Computed values

When NiSiB2O6 (space group R-3) is calculated with r2SCAN+U, the effective mass of electrons in the (001) plane is 7.0 m0 and the electron effective mass along the c axis is 9.2 m0.
When Ba6Sb3P (space group P2_1/c) is calculated with r2SCAN+rVV10, the average Bader volume per Ba atom is 34.5 Å3, the average Bader volume per Sb atom is 65.7 Å3 and the average Bader volume per P atom is 45.4 Å3.
When intermetallic Sc2Fe3Ru (space group R-3m) is calculated with r2SCAN, the magnetisation μ_0M is 0.79 T and the electron spin polarisation at ε_F is 37 %.
We ran r2SCAN on Cu12Al3Si (copper aluminum silicide) (space group P4/mmm) and found that its modulus of rigidity is 57.3 GPa, its E is 153 GPa, its lateral contraction ratio ν is 0.34, its ρ is 7.57 g cm⁻³, its K is 155 GPa and its elastic anisotropy index Aᵁ is 2.5.
When Cs2Tl2IrO4 (cesium thallium iridium oxide) (space group C2/m) is calculated with r2SCAN+rVV10, the ΔE to next VB (same spin) is 0.42 eV.
We ran r2SCAN on intermetallic LaPdPtIn2 (space group P4/nmm) and found that its occupation n_5d per Pt atom is 9.0, its E_F-referenced center of mass of the occupied Pt 5d partial DOS is -3.20 eV, its occupation n_5s per In atom is 1.2, its E_F-referenced center of mass of the occupied In 5s partial DOS is -5.87 eV, its occupation n_5p per In atom is 2.1 and its E_F-referenced center of mass of the occupied In 5p partial DOS is -2.70 eV.
When C11H17NO4 (space group Cc) is calculated with r2SCAN+rVV10, the occupation n_2p per C atom is 2.8, the occupied C 2p band center relative to the valence band maximum is -4.16 eV, the occupation n_1s per H atom is 0.8, the occupied H 1s band center relative to the valence band maximum is -5.28 eV, the occupation n_2p per O atom is 4.6 and the occupied O 2p band center relative to the valence band maximum is -3.47 eV.
We ran r2SCAN on intermetallic LaZn2Al5 (space group Immm) and found that its Fermi-level density of states is 0.48 per eV per atom.
We ran r2SCAN+rVV10 shifted to the HSE06 gap on antifluorite potassium hexachloroplatinate(IV) and found that its long-wavelength index of refraction is 1.93, its high-frequency dielectric constant ε_∞ is 3.71, its refractive index n (λ = 589 nm) is 2.00, its V_d is 17, its energy at which direct absorption first reaches 1 per micrometre is 3.58 eV and its computed onset energy in excess of the band gap E_g is 0.51 eV. Measurements on it find a refractive index of 1.825 (at 589 nm).
We ran r2SCAN on Cu2RhSe4 (space group P2/m) and found that its imaginary part of the interband dielectric function at 3 eV is 12 and its imaginary part of the interband dielectric function at 5 eV is 7.2.
When Cs2Li2CeO4 (cesium lithium cerium oxide) (space group C2/m) is calculated with HSE06, the computed band gap is 4.1 eV.
When C4H9Li2MoNO9 (space group C2/m) is calculated with r2SCAN+U+rVV10, the electron density-of-states effective mass is 13 m0, the effective density of states in the conduction band at 300 K is 1.1e+21 cm^-3, the energy separation between the two lowest conduction bands is 0.09 eV, the hole effective mass m_h* is 5.9 m0, the density-of-states mass m_d* for holes is 6.3 m0 and the effective valence band density of states (300 K) is 4e+20 cm^-3.
We ran r2SCAN on intermetallic HfRhIn (space group Cmcm) and found that its average Bader volume per Hf atom is 14.4 Å3, its average Bader volume per Rh atom is 22.4 Å3 and its average Bader volume per In atom is 18.8 Å3.
When Na2U2ZrS6 (sodium uranium zirconium sulfide) (space group C2/m) is calculated with r2SCAN, the electric field gradient V_zz at Na is -0.27 ×10²¹ V/m², the (V_xx − V_yy)/V_zz at the Na site is 0.14, the abs(C_Q) for Na is 0.687 MHz, the highest NQR transition frequency for Na is 0.345 MHz, the electric field gradient V_zz at Zr is -2.49 ×10²¹ V/m² and the (V_xx − V_yy)/V_zz at the Zr site is 0.09.
When K2La2O7B2 (space group P2_1/c) is calculated with r2SCAN, the elastic constant C11 is 134 GPa, the elastic constant C12 is 61.7 GPa, the elastic constant C13 is 53.3 GPa, the elastic constant C22 is 144 GPa, the elastic constant C23 is 53.3 GPa and the elastic constant C33 is 117 GPa.
When C10H10Br2HgN6O2 (space group P-1) is calculated with HSE06, the computed band gap is 3.2 eV.
When intermetallic ZrV2Al4 (space group I4/mmm) is calculated with r2SCAN, the heat of formation is -0.5 eV per atom.
When AgMgS2O8 (space group P-1) is calculated with HSE06, the computed smallest direct gap is 1.51 eV.
We ran r2SCAN+U on Mg2CoV2O8 (space group Cmce) and found that its elastic constant C11 is 205 GPa, its elastic constant C12 is 66.0 GPa, its elastic constant C13 is 82.9 GPa, its elastic constant C22 is 233 GPa, its elastic constant C23 is 84.6 GPa and its elastic constant C33 is 215 GPa.
When ZrTiZnN (space group Cmcm) is calculated with r2SCAN, the electric field gradient V_zz at N is -0.72 ×10²¹ V/m², the (V_xx − V_yy)/V_zz at the N site is 0.32, the abs(C_Q) for N is 0.357 MHz and the highest NQR transition frequency for N is 0.297 MHz.
We ran r2SCAN on intermetallic YScAg4 (space group C2/m) and found that its modulus of rigidity is 35.6 GPa, its E is 94.3 GPa, its lateral contraction ratio ν is 0.32, its ρ is 7.86 g cm⁻³, its K is 88.5 GPa and its elastic anisotropy index Aᵁ is 1.5.
We ran r2SCAN on Cu4TiS4 (space group I-42m) and found that its bulk modulus is 84 GPa.
We ran r2SCAN on intermetallic Ba2PdPtIn4 (space group Amm2) and found that its electric field gradient V_zz at Pd is 7.44 ×10²¹ V/m², its (V_xx − V_yy)/V_zz at the Pd site is 0.01, its abs(C_Q) for Pd is 119 MHz and its highest NQR transition frequency for Pd is 35.6 MHz.
We ran r2SCAN+U on CsNiP3O9 (space group R3) and found that its mean atomic spin moment of nickel including its induced spin density is 2 μ_B.